First-principles data

Formula, Space group, System, Functional, Remark, Result
ThFeAsN, P4/nmm, aluminum interstitial defect, r²SCAN, may include the filling of a band, Al binding energy (one added atom) -2.43 eV; insertion voltage for a single Al atom -0.81 V
Ti2GeSi3, Pmmn, aluminum interstitial defect, r²SCAN, -, Al binding energy (one added atom) -3.92 eV; insertion voltage for a single Al atom -1.31 V; lattice volume expansion due to a single aluminum interstitial 24.9 Å^3; Δμ_tot of the cell upon incorporation of a single Al atom 0.00 μ_B